Simulation summary

Within rev-vdW-DF2, a neutral Ti-site vacancy (VTi) in TiHfGe in P31m, No. 157 (27-atom cell) is found to have an electronic density of states near the Fermi level (within about 0.4 eV) of 0.811 states/eV per atom.